Computed values

## MgZn₃STe₃ (R3m)
DFT-PBEsol results
remark: doubtful
static dielectric constant: 11.3

## C6H4ClNO2 (P-1)
r²SCAN+D3(BJ) results
electron effective mass: 1.53 m_e

## C₅H₁₂N₂S (P2₁/c), under 2 GPa
MS0 results
remark: doubtful: the result may have an error that comes from the set-up or the analysis
electron effective mass: 4.75 m_e

## Ni3Zn3Ga2 (Pmmm)
vdW-DF3-opt1 results
volume: 12.3 Å³/atom